formula	space group	theory	remark	result
lanthanum bismuth oxide La4Bi2O9	No. 1	r2SCAN	signs depend on the cell's orientation	piezoelectric coefficient d31 -6.0 pC/N; piezoelectric coefficient d32 -2.1 pC/N; piezoelectric coefficient d33 0.6 pC/N; piezoelectric coefficient d34 4.5 pC/N; piezoelectric coefficient d35 -20.9 pC/N; piezoelectric coefficient d36 14.2 pC/N
HgCdTe2	Cm	r2SCAN+rVV10 and r2SCAN	signs depend on the cell's orientation	piezoelectric coefficient d31 0.9 pC/N; piezoelectric coefficient d32 -2.5 pC/N; piezoelectric coefficient d33 1.6 pC/N; piezoelectric coefficient d35 -2.2 pC/N
MnInTeO6	No. 7	r2SCAN+U and HSE06	signs depend on the cell's orientation	piezoelectric coefficient d31 -4.5 pC/N; piezoelectric coefficient d32 -4.5 pC/N; piezoelectric coefficient d33 5.7 pC/N; piezoelectric coefficient d35 2.4 pC/N
half-Heusler TiRhSb	F-43m	r2SCAN	signs depend on the cell's orientation	piezoelectric coefficient d14 -13.8 pC/N
Ge3P4	No. 215	r2SCAN	signs depend on the cell's orientation	piezoelectric coefficient d14 4.6 pC/N
ZnAl2Te3Se	P1	r2SCAN+rVV10 and r2SCAN	signs depend on the cell's orientation	piezoelectric coefficient d21 0.3 pC/N; piezoelectric coefficient d22 -0.6 pC/N; piezoelectric coefficient d23 -0.2 pC/N; piezoelectric coefficient d24 0.0 pC/N; piezoelectric coefficient d25 1.8 pC/N; piezoelectric coefficient d26 0.2 pC/N
Zn2SiSe4	I-42m	r2SCAN	signs depend on the cell's orientation	piezoelectric coefficient d14 1.3 pC/N; piezoelectric coefficient d36 3.9 pC/N
zinc beryllium selenide ZnBe2Se3	No. 9	r2SCAN	signs depend on the cell's orientation	piezoelectric coefficient d31 -0.7 pC/N; piezoelectric coefficient d32 -0.9 pC/N; piezoelectric coefficient d33 1.6 pC/N; piezoelectric coefficient d35 -0.2 pC/N
NiMn2SnO6	P1	r2SCAN+U and HSE06	signs depend on the cell's orientation	piezoelectric coefficient d11 -0.1 pC/N; piezoelectric coefficient d12 -0.6 pC/N; piezoelectric coefficient d13 0.2 pC/N; piezoelectric coefficient d14 2.7 pC/N; piezoelectric coefficient d15 0.1 pC/N; piezoelectric coefficient d16 -2.6 pC/N
Cu2Mg(PO4)2	P1	r2SCAN and HSE06	signs depend on the cell's orientation	piezoelectric coefficient d21 -0.9 pC/N; piezoelectric coefficient d22 3.5 pC/N; piezoelectric coefficient d23 1.8 pC/N; piezoelectric coefficient d24 -5.3 pC/N; piezoelectric coefficient d25 1.2 pC/N; piezoelectric coefficient d26 0.9 pC/N
La2Ti2O7 (lanthanum dititanate)	No. 36	r2SCAN	signs depend on the cell's orientation	piezoelectric coefficient d15 -12.6 pC/N; piezoelectric coefficient d24 13.7 pC/N; piezoelectric coefficient d31 20.6 pC/N; piezoelectric coefficient d32 -1.4 pC/N; piezoelectric coefficient d33 -43.8 pC/N
Bi3W2SbO12	P1	r2SCAN	signs depend on the cell's orientation	piezoelectric coefficient d21 -37.8 pC/N; piezoelectric coefficient d22 -51.2 pC/N; piezoelectric coefficient d23 50.7 pC/N; piezoelectric coefficient d24 -35.4 pC/N; piezoelectric coefficient d25 -9.0 pC/N; piezoelectric coefficient d26 -15.2 pC/N